First-principles data

| Formula | Space group | Theory | Result |
|---|---|---|---|
| Zr8C6Bi5 | P2/m | r2SCAN meta-GGA | average volume per atom 19.7 A^3/atom |
| Ni2Cu2Zn3 | I4/mmm | r2SCAN meta-GGA | shear modulus G 59 GPa; modulus of elasticity in tension 157 GPa |
| CrSb2O6 | C2/c | r2SCAN+U | formation enthalpy -1.86 eV/atom |
| Tl2Ti2O7 | Fd-3m | r2SCAN+rVV10 | bulk modulus B_0 187 GPa |